DFT results

We ran DFT (r2SCAN) on NaMnInS3 (Cmcm) and found that its net magnetic moment per magnetic atom with unconstrained spin directions is 0.00 μB.

We ran r2SCAN+U on Fe2O3 (Cmc21) and found that its net magnetic moment per magnetic atom with unconstrained spin directions is 0.00 μB.

We ran r2SCAN+U on double perovskite Ba2MnMoO6 (Fm-3m) and found that its net magnetic moment per magnetic atom with unconstrained spin directions is 0.00 μB.

We ran DFT (r2SCAN) on tetragonal MnV2O4 (I4_1/amd) and found that its net magnetic moment per magnetic atom with unconstrained spin directions is 0.33 μB and its magnetization allowing for noncollinear spins is 0.15 T.

When SrMn2AsF3 (I-4m2) is calculated with DFT (r2SCAN), the net magnetic moment per magnetic atom with unconstrained spin directions is 0.00 μB.

We ran DFT (r2SCAN) on KMnRhS3 (Cmcm) and found that its net magnetic moment per magnetic atom with unconstrained spin directions is 0.00 μB.

We ran r2SCAN+U on Li2MgMn3O8 (R-3m) and found that its net magnetic moment per magnetic atom with unconstrained spin directions is 0.00 μB.